{"formula": "wurtzite AlN", "case": "pair made of Hf at the Al position and C at the N position, -1 charge state, S = 1/2, symmetry close to Cs", "xc": "PBEsol on HSE06 geometries", "net spin on all the Al atoms [electrons]": 0.42, "net spin on all the C atoms [electrons]": 0.02, "net spin on all the Hf atoms [electrons]": 0.22, "net spin on all the N atoms [electrons]": 0.35}
{"formula": "α-Al2O3", "sg": "R-3c, rhombohedral", "case": "Ir at the Al position, spin-1/2 center with charge -3 and roughly C1 symmetry", "xc": "PBEsol on HSE06 geometries", "remark": "this charge is never the stable one", "net spin on all the Al atoms [electrons]": 0.06, "net spin on all the Ir atoms [electrons]": 0.64, "net spin on all the O atoms [electrons]": 0.30}